Calculated properties

At the PBE0 level, LaCrCl2F4 (I4/mmm) (spins ferromagnetic) shows a computed bandgap of 4.9 eV.

According to r2SCAN meta-GGA, cubic ordered Mg<sub>1.75</sub>Cd<sub>0.25</sub>Si (P-43m) (+1.5% shear strain between [110] and [001]) has a computed bandgap of 0.0 eV.

At the HSE06 hybrid DFT level, tetragonal Ag<sub>5</sub>Li<sub>3</sub> (P4/mmm) (at 3 GPa) shows a computed bandgap of 0.0 eV.

At the r2SCANh level, monoclinic GeIn<sub>2</sub>O<sub>7</sub>Sn (Cm) shows a computed bandgap of 3.2 eV.

At the HSE06 hybrid DFT level, orthorhombic lithium nitridoferrate(II) (Immm) (remark: doubtful: this method may have relaxed the cell to another structure than the given one) shows a computed bandgap of 0.0 eV.

At the HISS level, orthorhombic Mg<sub>5</sub>Zn (Amm2) (+3% biaxial strain in the (100) plane, other dimensions held) shows a computed bandgap of 0.0 eV.

At the HSE06 hybrid DFT level, HfSnTe4 (Cmc2_1, No. 36) shows a computed bandgap of 0.6 eV.

At the PBEsol+SOC level, orthorhombic Ge<sub>3</sub>Ru<sub>4</sub>Ti (Pmmm) shows a computed bandgap of 0.0 eV.

At the HISS level, tetragonal CaGe<sub>2</sub>IrV (I-4m2) shows a computed bandgap of 0.0 eV.

According to DFT-LDA, NiPd2Sn4 (Cm) (-1.5% biaxial strain in the (010) plane) has a computed bandgap of 0.0 eV.

At the HSE06+D3(BJ) level, orthorhombic MoNbS<sub>8</sub>W<sub>2</sub> (Pmm2) (+3.6% shear strain between [001] and [100]) shows a computed bandgap of 0.0 eV.

At the DFT (PBEsol) level, tetragonal FeTi<sub>4</sub>Zn (P4/mmm) shows a computed bandgap of 0.0 eV.